DFT results

With HSE06, we obtain for a neutral Ge-on-Si antisite (site 5 of 10) in SnGeSi10 (#156) (cell size N_atoms = 48) a theoretical widest DOS gap near the Fermi level E_F of 0.484 eV and a theoretical HOMO-LUMO gap of 0.484 eV.